Calculated properties

crystal	symmetry	method	lightness (L*)	color coordinate a*	b* value	CIE 1976 a,b chroma
LaRhGa2	Cmmm, No. 65	DFT (r2SCAN)	76	7	5	8
Y2In5Sn	Pbam, No. 55	DFT (r2SCAN)	87	1	2	2
Mg4CuGa	C2/c, No. 15	DFT (r2SCAN)	91	0.00	-1	1
BaNiGa	P213	DFT (r2SCAN)	78	-3	6	7